Simulation summary

NaYZr2O6 (Amm2, no. 38), at 1.5 GPa by r2SCAN+D3(BJ) -> m_e* 0.51 m₀
Hf3Zr3Si2O16 (C2, no. 5) by GGA-PBE (remark: doubtful) -> m_e* 3.99 m₀
anatase titania, at 9 GPa by GGA-PBE -> m_e* 0.54 m₀; vs expt.: TiO2 (anatase, I41/amd) at ambient pressure: electron mass = 1 m_e (single crystal)
LiInBr4 (P3m1, no. 156) by r2SCAN+D4 (remark: doubtful: the gap is so narrow that the bands may be inverted) -> m_e* 0.43 m₀
W2TeO9 (Cmmm, no. 65), +4.5% shear strain between [100] and [001] by DFT-LDA (remark: doubtful) -> m_e* 0.24 m₀
Ba2ZrPbO6 (P4/mmm) by GGA-PBE (remark: doubtful: the gap is so narrow that the bands may be inverted) -> m_e* 0.18 m₀
ordered Sc0.5In0.5N (Cm, no. 8) by revTPSS -> m_e* 0.23 m₀
hafnium triselenide (HfSe3), two-dimensional structure, on the lattice of HfTe3 by GGA-PBEsol -> m_e* 0.41 m₀
Y4AsO4Cl (P2/m, no. 10), +1% uniaxial strain along [010] by GGA-PBE -> m_e* 0.71 m₀
KMoS2 (P-1, no. 2), +2% uniaxial strain along [100] by GGA-PBEsol -> m_e* 0.59 m₀
forsterite (dimagnesium silicate), -1.5% uniaxial strain along [100] by GGA-PBEsol -> m_e* 0.41 m₀
Cs2FCl (R-3m, no. 166) by revPBE+D3(BJ) -> m_e* 0.44 m₀
B6PSb5 (P3m1) by TPSS (remark: doubtful) -> m_e* 0.36 m₀
SnSi11 (Cm, no. 8), -1.5% uniaxial strain along [001] by DFT-LDA (remark: doubtful) -> m_e* 0.26 m₀
Li8SnO6 (R-3), +1% biaxial strain in the (10-10) plane by GGA-PBEsol -> m_e* 0.59 m₀
Sn6MgZnO8, two-dimensional structure by GGA-PBEsol -> m_e* 0.54 m₀
Pb2ZrSnO6 (P4mm, no. 99) by GGA-PBEsol -> m_e* 0.34 m₀
Rb2NaYF6 (Fm-3m), on the lattice of Cs2NaYF6 by GGA-PBE -> m_e* 0.53 m₀
Li9P2N (R-3m), -3% biaxial strain in the (10-10) plane by GLLB-SC -> m_e* 0.42 m₀
baddeleyite-type hafnium dioxide by LDA (VWN) -> m_e* 1.39 m₀
HfSi5N8 (I-4), on the lattice of HfGe5N8 by GGA-PBEsol -> m_e* 0.32 m₀
ordered Hg0.25Cd0.75S (P3m1, no. 156), on the lattice of HgZn3S4 by GLLB-SC -> m_e* 0.15 m₀
Al3PAs2 (P3m1, no. 156) by DFT-LDA -> m_e* 0.32 m₀
ordered Sn0.2Si0.8C (R3m, no. 160), -1.5% biaxial strain in the (10-10) plane by GFN1-xTB (tight binding) -> m_e* 0.64 m₀